DFT results

Calculations on tetragonal PbLaO (102) in P4/nmm with r2SCAN (remark: on (102), N next to La, H to La and O) yield a barrier to splitting adsorbed NH3 in r2SCAN of 0.89 eV, a barrier to splitting gaseous NH3 in r2SCAN of 0.04 eV and a transition-state energy for splitting NH3 in r2SCAN of 0.041 eV.
Calculations on orthorhombic bismuth chromite (001) in Pnma with r2SCAN yield a surface energy of 1.17 J/m².
With HSE06, we obtain for monoclinic Li2GeN2 in P21/c a calculated band gap of 4.20 eV.
Calculations on hexagonal Y5Pt3 in P63/mcm with r2SCAN yield a volume of 23.9 Å³ per atom.
With r2SCAN+rVV10, for its lowest face, we obtain for tetragonal Ag2ZnSiTe4 in I-4 a surface energy of 0.41 J/m².
Calculations on Cu2MgSiSe4 in Pmn21 with r2SCAN yield an electronic permittivity by r2SCAN of 7.05.
With HSEsol, we obtain for triclinic Sr16CdZn7P16 in P1 a calculated band gap of 1.51 eV.
With r2SCAN, we obtain for orthorhombic RbIn3O5 in Pnma a shear modulus of 35 GPa and a Young's modulus of 93 GPa.
Calculations on triclinic Li5Ni3Mn2O10 in P1 with r2SCAN+U yield a volume of 8.6 Å³ per atom.
Calculations on orthorhombic Ca2InPN4 in Pmn21 with HSE06 yield a calculated band gap of 2.17 eV.
Calculations on tetragonal MgPd2Cu in I4/mmm with r2SCAN yield a volume of 14.2 Å³ per atom.
With PBEsol, we obtain for orthorhombic ZrPdSi (112) in Pnma a work function of 4.28 eV.